DFT results

1. hexagonal ZrO [P-62m], at 10 GPa: TPSS average DOS within approximately ±0.2 eV of the Fermi level 0.034 states/eV per atom
2. Nb2Zr2Se7Te [Pm]: r2SCAN+D3(BJ) computed VBM–CBM gap 0.00 eV
3. CoTi7 [No. 200]: MACE-MPA-0 (machine-learned potential) (remark: without LO-TO splitting) highest optical phonon frequency at Γ 284 cm-1
4. In4O3 [No. 139]: MACE-MPA-0 (machine-learned potential) volume per atom 17.3 Å^3/atom